{"formula": "low-density amorphous structure of InGaZnO₄ at 5.53 grams per cubic centimetre", "case": "12 O atoms (those within 4 Å of the defect) at an O vacancy holding one H (charge +1; as H on metal; the missing O was bonded to 2 In and 1 Ga; nearest metals In at 2.0 Å, In at 2.2 Å, Ga at 2.9 Å, Ga at 3.1 Å and Zn at 3.2 Å)", "xc": "r²SCAN", "remark": "not checked against measurements; a learned potential made the glass; without the cell's charged background, about 0.2 eV higher per unit of positive charge", "site-averaged initial-state O 1s CLBE shift relative to the same sites without the defect [eV]": 0.00}
{"formula": "clean Cu(111)", "case": "reaction RuO4 → RuO3* + O* at a full inhibitor layer of benzotriazole (bound by benzotriazole → C6H4N3* + ½ H2; 4.7 per nm²), 1.48 nm² supercell, gas pressure 10 Pa", "xc": "transition-state theory on optB88-vdW//r2SCAN+rVV10", "remark": "not checked against measurements; from a constrained structure, not a true saddle; the adsorbed precursor is ionized, so this holds only at about one per cell; the inhibitors move aside, over an unknown barrier; the rate leaves out the wait in a deeper state, so may be far too fast; the top may be a constrained point on the way into the layer; with estimated vibrations", "base-10 logarithm of the unimolecular rate constant from the adsorbed state in s⁻¹ at 250 °C": -3.7}